Computed values

| compound | space group | system | method | remark | result |
|---|---|---|---|---|---|
| NaPt3B | P6/mmm | r2SCAN-relaxed structure | r²SCAN + spin-orbit coupling | - | ⟨vF⟩ 7.53 ×10⁵ m/s |
| an adatom of O on free-standing monolayer 2H-MoSe2 | - | - | rev-vdW-DF2 | the same atoms are lower as another defect; not checked against measurements | zero-charge defect formation energy, O2 gas reservoir 0.24 eV |
| gas-phase reaction cyclo[CH2CH2CH2CH2CH2CH2CHCH] → cyclo[CH2CH2CH2CHCH2CH2CHCH] + H | - | - | r²SCAN+rVV10//PBE0-D3(BJ) | not checked against measurements | reaction enthalpy at 298 K 359.7 kJ/mol |
| acac adsorbed on Ni(111) | - | acac: acetylacetonate | rev-vdW-DF2 | - | shortest C-Ni distance (adsorbate C, surface Ni) 2.00 Å; shortest O-Ni distance (adsorbate O, surface Ni) 1.96 Å; longest C–C bond in the adsorbed species 1.51 Å; C-O bond length of the adsorbed species 1.35 Å |
| amorphous-state AlF3 | - | reaction Al* + 3 F* + SiCl4(g) → Al vacancy + AlF2Cl(g) + SiFCl3(g) at a top Al atom (originally bonded to 5 F), lateral cell area of 1.39 nm² | r²SCAN+rVV10 | this method missed its lab check on which materials etch; one site of one small amorphous model | total reaction energy per atom removed 4.06 eV |
| polar orthorhombic HfO2 (space group 29) with cation-site Fe at 18.8% and compensating O vacancies on 4.69% of the O sublattice | - | at zero stress, one Hf26Fe6O61 SQS realization, spatially uniform switching, roles of polar and spacer layers exchanged | DFT (LDA) | the same calculation in r2SCAN+rVV10 missed its lab check; an electronic state is unsure; real films switch at far lower fields | forward intrinsic coercive field (maximum-slope estimate from the switching path) 8.9 MV/cm; backward intrinsic coercive field (maximum-slope estimate from the switching path) 5.9 MV/cm |
| reaction Ni(CH2CHCH2)(Cp)* → Ni(cyclo[CCHCHCHCH])(CH2CHCH2)* + H* on Al/Ni-terminated NiAl(110) precovered with 12.8 Al per nm² | - | simulation cell of 0.94 nm² in the surface plane | rev-vdW-DF2 | this method missed its lab check on clean surfaces' barriers; it binds differently on the clean surface | TS energy shift, covered minus clean surface, gas-referenced 0.17 eV |
| amorphous indium-zinc oxide (1:2 In:Zn) | - | In atom (bonded to 6 O at 2.06 to 2.60 Å), pristine structure from quench run 1 | DFT (r2SCAN) | such values missed their lab check, which had only other elements; a learned potential made the glass | quadrupole coupling constant C_Q of ¹¹⁵In -302 MHz; asymmetry parameter of the nuclear quadrupole interaction 0.05 |
| gallium(III) antimonide | - | Mo interstitial | r²SCAN+rVV10 with HSE06 band edges | a lower state may be missing; a charge may not be stable | highest stable charge state 2 e |
| carbon-depositing step CCCC* → CCC* + C* on mixed aluminum/iridium-terminated IrAl(110) | - | - | rev-vdW-DF2 | not checked against measurements | reaction energy for separately adsorbed reactants and products 0.90 eV |
| gas-phase dissociative electron attachment e⁻ + NEt → C2H5⁻ + N | - | parent molecule: ethylnitrene | ωB97M-V//ωB97X-D3(BJ) | not checked against measurements | thermochemical threshold Eth(0 K) 3.43 eV |
| Mo(110)-(2×1) with 0.5 ML of O in threefold hollow sites | - | surface Mo atom (bonded to O and 10 Mo, and to F of the adsorbate; 1.1 Å below the adsorbate-free surface's top heavy atom; one of 2 alike) beside adsorbed atomic F, at a coverage of 0.89/nm² | RPBE ΔSCF on r²SCAN+rVV10 geometries | its lab check passed, but had no case like this | Fermi-referenced Mo 3d5/2 XPS binding energy calibrated to a single measured peak 228.09 eV; binding energy offset of the molybdenum 3d5/2 photoemission peak from the substrate's own peak 0.19 eV |
| ZrO2 (Pca2₁) doped with Si at 6.25% of the cation sublattice | - | (111) thin film under -1% biaxial strain, one quasirandom Zr30Si2O64 supercell | r²SCAN+rVV10 | - | cell volume per cation 33.48 Å³; mean anion polar displacement (fluorite reference) 0.219 Å; average biaxial film stress σf (compressive negative) -3.9 GPa |
| monoclinic Hf0.5Zr0.5O2 (P21/c) with 3.12% of its metal sites occupied by Si and 1.56% of its O sites empty, the vacancies being uncompensated | - | relaxed lattice parameters and positions (zero stress), one Zr16Hf15SiO63 SQS, no configurational averaging | r²SCAN+rVV10 | - | β angle 99.1 degrees; cell volume per cation 34.42 Å³ |
| freestanding HfO2 membrane with (100) faces and 6 cation layers, derived from the antipolar orthorhombic Pbca polymorph | - | 10.0 × 5.2 × 5.0 Å cell setting, each surface with 1 × (2 N in place of 3 O) per 26 Å² cell | r²SCAN+rVV10 | not checked against measurements | surface stress component parallel to the 5.04 Å lattice vector (positive = tensile) -1.48 N/m; surface stress perpendicular to the 5.04 Å cell edge (tensile positive) 1.96 N/m; abs. shear surface stress (along the 5.04 Å cell axis) 5.41 N/m |
| beta-trisilicon tetranitride | - | N vacancy, charge 0, spin 1/2, on the N site with 3 Si at a mean 1.73 Å, about Cs symmetry, nucleus: N with 3 Si at 1.73 Å, 1.73 Å from the atom with the most spin | hybrid DFT (HSE06) | - | ¹⁴N A-tensor eigenvalue of smallest magnitude 25.3 MHz; nitrogen-14 hyperfine interaction tensor eigenvalue with the middle absolute value 25.7 MHz; A(¹⁴N) principal value (largest in magnitude) 36.2 MHz; part of the ¹⁴N hyperfine constant a_iso due to core-electron spin polarization -3.03 MHz |
| gas-phase reaction MoO2Cl2 → MoOCl2 + O | - | - | a collision-limit estimate on ωB97M-V//PBE0-D3(BJ) with Lindemann falloff | not checked against measurements; unsure, as CCSD(T) disagrees | log10 of the upper limit to the rate constant in s⁻¹ at 300 °C in 100 Pa of N2 -33.8 |
| α-cristobalite SiO2(101) with 4.9 F per nm² | - | Cl atom (bonded to Al) of intact adsorbed AlMe2Cl, coverage 0.61 per nm² | HSE06 ΔSCF on r²SCAN+rVV10 geometries | its lab check passed, but had no case like this | Cl 2p3/2 binding energy (referenced to the vacuum level of the adsorbate-free surface, calibrated to one measured line) 204.57 eV |
| formation of cyclo[C(CH2CH3)CH2CH2CH2CH2CH]* and H* from cyclo[C(CH2CH3)CH2CH2CH2CH2CH2]* on the Ru(0001) facet | - | - | harmonic transition-state theory on optB88-vdW//rev-vdW-DF2 | the same calculation in rev-vdW-DF2 missed its lab check on barriers | log10 of the forward rate constant in s⁻¹ at 200 °C 7.5; log10 of the forward rate constant in s⁻¹ at 300 °C 8.5; log10 of the forward rate constant in s⁻¹ at 400 °C 9.2; log10 of the reverse rate constant in s⁻¹ at 300 °C, per site at unit coverages 3.2 |
| amorphous InGaZnO4 quenched at 3 K/ps | - | O atom (bonded to 1 Ga and 3 Zn at 1.90 to 2.07 Å), pristine structure from quench run 2 | HSE06 on r²SCAN geometries | such values missed their lab check; a learned potential made the glass | C_Q (e²qQ/h) of ¹⁷O 3.24 MHz |
| isolated Ca⁰–V⁰ atom pair | - | lowest-lying state found, rV(r)/(Z_1Z_2) in atomic units | scalar-relativistic r²SCAN | not checked against measurements; r2SCAN's free V atom has a configuration that isn't the lowest in CCSD(T) | ratio of the interatomic potential to the unscreened nuclear Coulomb repulsion at 0.8 Å 0.0216; ratio of the interatomic potential to the unscreened nuclear Coulomb repulsion at 0.9 Å 0.0154; ratio of the interatomic potential to the unscreened nuclear Coulomb repulsion at 1 Å 0.0112; ratio of the interatomic potential to the unscreened nuclear Coulomb repulsion at 1.1 Å 0.00797; ratio of the interatomic potential to the unscreened nuclear Coulomb repulsion at 1.2 Å 0.00567; ratio of the interatomic potential to the unscreened nuclear Coulomb repulsion at 1.3 Å 0.00398 |
| third transition state for Si–O bond cleavage in Si(OH)2F-OSi(OH)3 (SiO2 cluster model) by HF in water | - | 3 further explicit waters, etchant at 1 mol/L, associative path; at this point: Si-O breaks | ωB97M-V/SMD//B3LYP-D4 | - | Si-O WBO (bond to leaving group) 0.20; q_IAO(central Si) 2.01 e; IAO partial charge of the leaving oxygen atom -0.89 e |
| clean MgO(100) surface | - | - | HSE06 ΔSCF on r²SCAN+rVV10 geometries | - | O 1s binding energy (interior line, about 2 Å deep, referenced to the vacuum level, calibrated to one measured line) 533.69 eV |
| amorphous In-Ga oxide (In:Ga = 1:2) | - | In atom (with a share of the trapped electrons; neighbours O at 2.02, 2.12 and 2.19 Å; nearest metal Ga at 2.54 Å; 2.08 Å from the defect) at an O vacancy (charge 0; the missing O was bonded to 1 In and 2 Ga; nearest metals Ga at 1.4 Å, Ga at 2.0 Å, In at 2.1 Å, Ga at 3.4 Å and Ga at 3.4 Å) | DFT (r2SCAN) | such values missed their lab check, which had only other elements; a learned potential made the glass | quadrupole coupling constant C_Q of ¹¹⁵In -473 MHz; asymmetry parameter of the nuclear quadrupole interaction 0.15 |
| the reaction HCO* → CH* + O* on Rh(111) precovered with 4.0 C per nm² | - | 1.01 nm² cell | RPBE//rev-vdW-DF2 | not checked against measurements | reaction energy for separately adsorbed reactants and products 0.07 eV |
| glassy In2O3 | - | O atom (bonded to 5 In at 2.25 to 2.44 Å), pristine structure from quench run 3 | r²SCAN with semicore states | such values missed their lab check; a learned potential made the glass | C_Q (e²qQ/h) of ¹⁷O 2.69 MHz |
| diamond (carbon) | - | substitutional F, neutral charge state with 1 unpaired electron | r²SCAN + T-matrix | not checked against measurements; leaves out scattering by the defect's spin or reorientation | phonon frequency at the scattering resonance 9.3 THz |
| Zr2Ga | I4/mcm | r2SCAN-relaxed structure | LAK + Boltzmann transport with a constant relaxation time | the same calculation in r2SCAN missed its lab check on Hall coefficients for a constant mean free path | normal Hall coefficient at 295 K (low field along a, negative for n-type conduction) 0.960 ×10⁻¹⁰ m³/C; ordinary Hall coefficient R0 in the low-field limit (T = 295 K, H ∥ c, negative for electrons) 3.99 ×10⁻¹⁰ m³/C; direction-averaged ordinary low-field Hall coefficient RH at 295 K (negative for electrons) 1.97 ×10⁻¹⁰ m³/C |
| freestanding (100)-oriented monoclinic ZrO2 (P21/c) thin film with a thickness of 7 cation layers | - | adsorbate-free | r²SCAN on r²SCAN+rVV10 geometries | not checked against measurements | specific surface energy (mean of both faces) 1.95 J/m2; energy with respect to the bulk monoclinic (P21/c) phase 482.0 meV per cation; absolute value of the vacuum-level discontinuity across the film 0.28 eV |
| amorphous Al2O3 with 7.2 OH per 100 Å² of surface | - | reaction [C6H5N]H* + Ru(EtCp)2 → [C6H5N]Ru(EtCp)* + EtCpH (Ru(EtCp)2 = bis(ethylcyclopentadienyl)ruthenium) at a full inhibitor layer of aniline (bound by aniline + OH* → C6H6N* + H2O; 4.5 per nm²), less one molecule per cell,, 1.11 nm² supercell, gas pressure 10 Pa | transition-state theory on r²SCAN+rVV10 | not checked against measurements; a higher saddle may lie on the way; crowded by its periodic images; one patch of a glass that a learned potential made; the slab has a lower form; with estimated vibrations | Arrhenius activation energy of the surface reaction starting from the adsorbed state at 250 °C 3.84 eV; log10(ν / s⁻¹) of the reaction out of the adsorbed state at 250 °C 11.9; decadic logarithm of the rate coefficient in s⁻¹ for reaction out of the adsorbed state at 250 °C -25.1 |
| gallium(III) phosphide | F-43m | Sc substituting for Ga at the (111) coherent twin boundary, rotational twin, 0 charge state, energy at its bulk site set to zero | PBEsol on rescaled r²SCAN geometries (VASP) | not checked against measurements | E_site (hexagonal stacking, 1.2 Å from the fault midplane toward the anion face) -0.045 eV; segregation energy in a cubic-stacked layer 2.0 Å from the fault centre towards the cation face -0.056 eV |
| TiH2Cl + H⁺ + 2e⁻ channel in the electron ionization of gas-phase TiH3Cl | - | - | CCSD(T)//ωB97X-D3(BJ) | not checked against measurements | thermochemical threshold Eth(0 K) 15.97 eV |